Simulation summary

hybrid DFT (HSE06) run on thorium orthosilicate (space group P21/c) finished: computed bandgap energy = 6.9 eV
hybrid DFT (HSE06) run on Li6Zr4S11 (space group C2/m) finished: computed bandgap energy = 2.0 eV
DD-r²SCANH with spin-orbit coupling run on RbMo2SbO8 (space group C2/c) finished: computed bandgap energy = 2.8 eV
hybrid DFT (HSE06) run on Rb2CuAuCl6 (space group I4/mmm) finished: computed bandgap energy = 0.6 eV
HSE06 with spin-orbit coupling run on aluminum monotelluride (space group P63/mmc) finished: computed bandgap energy = 1.3 eV
hybrid DFT (HSE06) run on SbPS4 (space group C2) finished: computed bandgap energy = 2.2 eV
DD-r²SCANH with spin-orbit coupling run on Lu3InO6 (space group R-3) finished: computed bandgap energy = 6.1 eV
DFT (r2SCAN) run on SrZnGe (space group P63/mmc) finished: computed bandgap energy = 0.0 eV
DFT (PBEsol) run on SrPbLaF7 (space group Cm) finished: computed bandgap energy = 5.3 eV
hybrid DFT (HSE06) run on bismuth iodide (space group P-31m) finished: computed bandgap energy = 2.9 eV [measured: BiI3 (R-3): band gap = 1.7 eV (direct)]
hybrid DFT (HSE06) run on In2HfS5 (space group P-3m1) finished: computed bandgap energy = 1.4 eV
hybrid DFT (HSE06) run on BaCaTe2 (space group R-3m) finished: computed bandgap energy = 2.1 eV
hybrid DFT (HSE06) run on CuBe3BS5 (space group C2221) finished: computed bandgap energy = 3.3 eV
GW (G0W0 from r²SCAN) run on Li2BeSiS4 (space group Pmn21) finished: computed bandgap energy = 4.8 eV
hybrid DFT (HSE06) run on GeH2·NH3·H2O (space group P21/c) finished: computed bandgap energy = 3.8 eV
hybrid DFT (HSE06) run on TiGeO4 (space group P21212) finished: computed bandgap energy = 3.8 eV
DFT (r2SCAN) run on Sm3SnC (space group Pm-3m) (remark: 4f levels left out) finished: computed bandgap energy = 0.0 eV
r²SCAN+rVV10 run on MgCd4Se5 (space group I-4) finished: computed bandgap energy = 1.4 eV
r²SCAN+rVV10 run on Zr2N2Se (space group P63/mmc) finished: computed bandgap energy = 0.7 eV
DFT (r2SCAN) run on Dy3S4 (space group I-43d) (remark: 4f levels left out) finished: computed bandgap energy = 0.0 eV
hybrid DFT (HSE06) run on Hg3BO3 (space group R-3c) finished: computed bandgap energy = 3.7 eV
DFT (r2SCAN) run on K3TlAl4Te8 (space group Cc) finished: computed bandgap energy = 2.3 eV
DFT (r2SCAN) run on BaAu2Al2 (space group I4/mmm) finished: computed bandgap energy = 0.0 eV
hybrid DFT (HSE06) run on Sn2TaF9 (space group P-3m1) finished: computed bandgap energy = 5.5 eV